ZrAg2Cs2Te4 [P4_2/mcm] was studied in DFT (r2SCAN), where its theoretical electronic band gap equals 1.73 eV. Zn(CN)2 [P-43m] was studied in hybrid DFT (HSE06), where its theoretical electronic band gap equals 7.70 eV. Within DFT (r2SCAN), RhNi2V [I4/mmm] is found to have a theoretical electronic band gap of 0.00 eV. Within DD-r²SCANH, magnesium boron nitride [P6_3/mmc] is found to have a theoretical electronic band gap of 3.53 eV. Within DFT (r2SCAN), chlorothionite (K2CuSO4Cl2) is found to have a theoretical electronic band gap of 1.56 eV. Within hybrid DFT (HSE06), CdBiO2Cl [P2_1/m] is found to have a theoretical electronic band gap of 3.99 eV. Within DD-RSH-CAM with spin-orbit coupling, Hf2N2S [P-3m1] is found to have a theoretical electronic band gap of 1.89 eV. Hf2PTe2 [R-3m] was studied in HSE06+D3, where its theoretical electronic band gap equals 0.00 eV. Within HSEsol, Al2ZnSb2Te [Cm] is found to have a theoretical electronic band gap of 1.37 eV. zincblende lithium iodide was studied in hybrid DFT (HSE06), where its theoretical electronic band gap equals 5.47 eV. Experiment gives LiI (NaCl structure, Fm-3m) a band gap of 6.1 eV. CaSrAs [I4/mmm] was studied in hybrid DFT (HSE06), where its theoretical electronic band gap equals 0.35 eV. YH2Cl [R-3m] was studied in hybrid DFT (HSE06), where its theoretical electronic band gap equals 2.47 eV.